Simulation summary

At the r²SCAN level, the (20-23) surface of Ta2Ni3Ga intermetallic in P63/mmc, No. 194 shows a surface energy per unit area of 2.57 J m-2.
According to r²SCAN, the (0001) surface of SrErAl3SiO3N4 in P63mc, No. 186 (remark: perhaps lowered by a distortion) has a surface energy per unit area of 2.34 J m-2.
At the r²SCAN level, the (210) surface of B2 MnZn shows a surface energy per unit area of 1.62 J m-2.
According to r²SCAN+rVV10, the (001) surface of strontium gallium arsenide Sr3Ga2As4 in C2/c, No. 15 has a surface energy per unit area of 0.72 J m-2.